Calculated properties

## GeSb2Se2Te2, neutral vacancy on the Ge sublattice (VGe) in a sheet, supercell size: 28 atoms
HSE06@PBE results
remark: doubtful
electron affinity: 4.92 eV

## MgZnO2 (R-3m), (10-10) surface, 3.5 Å film
PBEsol results
electron affinity: 3.98 eV